Simulation summary

hybrid DFT (HSE06) run on olivine-type LiScSiO₄ finished: theoretical minimum direct band gap = 6.65 eV
the RPA on formation and cohesion (on PBEsol's orbitals) run on Rh₂BeAl (space group Fm3̄m) finished: formation energy E_f at the RPA level = -0.88 eV/atom, cohesive energy in the random-phase approximation = 5.18 eV/atom